{"formula": "monoclinic Ca3Al2P4 (calcium aluminum phosphide)", "sg": "C2/c, No. 15", "case": "Ga_Al defect, on 1 of 8 sublattice sites", "xc": "r2SCAN+rVV10", "remark": "doubtful: it includes the strain energy of another functional's geometry", "energy of substitution [eV]": 0.64}
{"formula": "orthorhombic Ta-V-Ir-Co compound TaV3Ir2Co4", "sg": "Amm2, No. 38", "xc": "SCAN+rVV10", "calculated band-gap energy [eV]": 0.00}